Computed values

1. the reaction WI3* → WI2* + I* on Si-terminated tetragonal WSi2(112): optB88-vdW//rev-vdW-DF2 (remark: the same calculation in rev-vdW-DF2 missed its lab check) barrier height from the adsorbed reactant to the transition state 0.05 eV
2. dissociation of adsorbed HF into adsorbed F and H on Si-terminated NiSi2(111): optB88-vdW//rev-vdW-DF2 (remark: the same calculation in rev-vdW-DF2 missed its lab check) barrier height from the adsorbed reactant to the transition state 0.51 eV, transition-state energy relative to the gas-phase reactant 0.30 eV
3. the reaction Ru(C2H5)Cp(CO)2* → Ru(CH3CH)Cp(CO)2* + H* on Ru(0001) precovered with 5.0 O per nm², 1.59 nm² cell: r2SCAN+rVV10//rev-vdW-DF2 (remark: the same calculation in rev-vdW-DF2 missed its lab check on clean surfaces' barriers) barrier height from the adsorbed reactant to the transition state 0.43 eV, transition-state energy relative to the gas-phase reactant -2.17 eV, coverage-induced shift of the transition-state energy from its clean-surface value, both relative to the gas phase 0.89 eV
4. the reaction cyclo[CH(O)CH2CH2CHCHCH2CH2CH]* → cyclo[CCH(O)CH2CH2CHCHCH2CH2]* + H* on Ir(111): optB88-vdW//rev-vdW-DF2 (remark: the same calculation in rev-vdW-DF2 missed its lab check) barrier height from the adsorbed reactant to the transition state 0.27 eV